DFT results

Task: estimate the r²SCAN result for H hopping between interstitial positions in niobium boride (NbB2) (space group P6/mmm, No. 191) (rate-limiting transition state for 3D diffusion, H adjacent to 2 B) (remark: the real crystal is probably full of vacancies, unlike this ideal one).
Answer: lower vibrational energy ħω of H perpendicular to the migration path (host atoms fixed) 207 meV and vibrational quantum of H for the higher of two modes orthogonal to the reaction coordinate (rigid host) 222 meV